compound & space group & system & method & result \\
\hline
(100) tetragonal Al₈Mn₄Y surface & I4/mmm, #139 & Al-terminated, with Al and 4 Mn beneath and, on the other side, YAl₄-terminated, with Al beneath & r2SCAN & mean surface energy 1.55 J/m²; mean tensile surface stress averaged over directions 0.3 N/m \\
Cu2Al2SeS3 & C2 & (110) surface, ending in Se over Al and, on the other side, ending in Cu over S and Cu & r2SCAN & mean surface energy 0.57 J/m²; mean tensile surface stress averaged over directions 0.0 N/m \\
Cr3Al & Pm-3n & (110) surface, ending in 2 Cr over Cr and, on the other side, ending in 2 Al over 2 Cr & r2SCAN & mean surface energy 2.01 J/m²; mean tensile surface stress averaged over directions 0.9 N/m \\
(001) orthorhombic SnZnAg₂Te₂S₂ surface & Fmm2, #42 & terminated by a half layer of Ag, with 2 S beneath and, on the other side, terminated by a half layer of Ag, with 2 Te beneath & r2SCAN+rVV10 & mean surface energy 0.48 J/m²; mean tensile surface stress averaged over directions -0.4 N/m \\
Ba5V3O12F & P63/m & (10-10) surface, ending in BaO2 over Ba2O and, on the other side, ending in Ba over O & r2SCAN & mean surface energy 0.78 J/m²; filled surface states above valence top 0.92 eV; empty surface states below conduction bottom 0.16 eV; mean tensile surface stress averaged over directions -0.2 N/m \\
(201) stibnite antimony trisulfide surface & Pnma, #62 & terminated by a half layer of S, with S (out of SbS), Sb (out of SbS), Sb and S beneath and, on the other side, terminated by 2 Sb, with 2 S, 2 S, S (out of SbS), Sb (out of SbS), Sb, a half layer of S and 2 S beneath & r2SCAN+rVV10 & mean surface energy 0.29 J/m²; mean tensile surface stress averaged over directions 0.1 N/m \\
(01-15) rhombohedral NbTa₃Li₄O₁₂ surface & R3, #146 & terminated by O (out of LiO₂), with Ta, LiO₂, O and Nb beneath and, on the other side, O-terminated, with LiO (out of LiO₂), Ta, O, LiO₂, Ta, O, LiO₂ and Nb beneath & r2SCAN & mean surface energy 1.48 J/m²; mean tensile surface stress averaged over directions -0.8 N/m \\
Mn2FeGe3 & Cmmm & (001) surface, ending in 2 Ge over Mn2FeGe and, on the other side, ending in Mn2FeGe over 2 Ge & r2SCAN & mean surface energy 1.41 J/m²; mean tensile surface stress averaged over directions 0.8 N/m \\
Zr6Zn5Ga & Immm & (011) surface, ending in Zr over Zn, Zr, Zn, Zr, Zn, Zr and Ga and, on the other side, ending in Zn over Zr, Zn, Zr and Ga & r2SCAN & mean surface energy 1.91 J/m²; mean tensile surface stress averaged over directions 1.5 N/m \\
(0001) rhombohedral Zr₃O surface & R-3c, #167 & O-terminated, with 3 Zr beneath and, on the other side, terminated by 3 Zr, with O beneath & r2SCAN & mean surface energy 1.94 J/m²; mean tensile surface stress averaged over directions 0.9 N/m \\
(110) cubic Nb₆SbTe surface & Pm-3, #200 & terminated by a half layer of SbTe, with 2 Nb beneath & r2SCAN & mean surface energy 1.90 J/m²; mean tensile surface stress averaged over directions 2.8 N/m \\
(11-2) monoclinic Cr₃MgO₉ surface & Cc, #9 & terminated by a half layer of O, with MgO and CrO beneath and, on the other side, O-terminated, with O, a half layer of O and CrO beneath & r2SCAN+U & mean surface energy 0.38 J/m²; filled surface states above valence top 0.46 eV; mean tensile surface stress averaged over directions 0.0 N/m \\
(110) tetragonal Al₈Fe₄Nd surface & I4/mmm, #139 & terminated by a half layer of Al, with 2 Al and 2 Fe beneath and, on the other side, terminated by a half layer of Al, with NdFe₂ beneath & r2SCAN & mean surface energy 1.93 J/m²; mean tensile surface stress averaged over directions 1.4 N/m \\
(100) tetragonal Rh₅CrMg₂B₂ surface & P4/mbm, #127 & Mg-terminated, with Rh beneath and, on the other side, B-terminated, with Rh beneath & r2SCAN & mean surface energy 2.08 J/m²; mean tensile surface stress averaged over directions 0.4 N/m \\
(0001) rhombohedral Bi₈Se₃ surface & R-3m, #166 & Se-terminated, with Bi beneath and, on the other side, Bi-terminated, with Bi, Bi, Bi and Bi beneath & r2SCAN+rVV10 & mean surface energy 0.25 J/m²; mean tensile surface stress averaged over directions 0.7 N/m \\
(100) orthorhombic NiTmC₂ surface & Amm2, #38 & Tm-terminated, with NiC₂ beneath and, on the other side, NiC₂-terminated, with Tm beneath & r2SCAN & mean surface energy 1.97 J/m²; mean tensile surface stress averaged over directions 0.6 N/m \\